DFT results

Within DFT (LDA), Mg4CsSbAs2 (P4/mmm, No. 123) is found to have a Debye temperature from elastic constants of 256.2 K.